1. HfBr4 on amorphous SiO2 bearing 4.1 nm⁻² F, coverage 0.69 per nm², intact: rev-vdW-DF2//r2SCAN+rVV10 (remark: not checked against measurements; one small patch, and a learned potential made the glass; the surface is metastable, as it has a lower form) adsorption energy E_ads (negative = exothermic) -0.42 eV
2. EtOH adsorbed on Si(111), with one Cl on each top Si atom, coverage 0.87 per nm², intact: HSE06-D3//r2SCAN+rVV10 (remark: not checked against measurements) adsorption energy E_ads (negative = exothermic) -0.24 eV
3. GaMe3 adsorbed on amorphous HfO2 with 6.7 OH per nm², coverage 0.84 per nm², intact: r2SCAN+rVV10 (remark: not checked against measurements; one small patch, and a learned potential made the glass) adsorption energy E_ads (negative = exothermic) -1.17 eV
4. SiH3(NMe2) adsorbed on Ru(0001), with a quarter layer of O in hcp hollows (2×2), coverage 0.99 per nm², intact: vdW-DF2 (remark: not checked against measurements; at best metastable, as a reacted form is lower in r2SCAN+rVV10) adsorption energy E_ads (negative = exothermic) -0.78 eV
5. iridium acetylacetonate Ir(acac)3 on hydroxylated α-Al2O3(0001) with 15.3 bridging OH per nm², coverage 0.73 per nm², intact: ωB97M-V//r2SCAN+rVV10 (remark: not checked against measurements) adsorption energy E_ads (negative = exothermic) -0.97 eV
6. MoO2Cl2 adsorbed on the Mo(110) surface precovered with 23.2 × 10^14 B atoms/cm², 1.12 nm² cell: rev-vdW-DF2 (remark: this method missed its lab check on clean surfaces) E_ads (negative if bound) -1.83 eV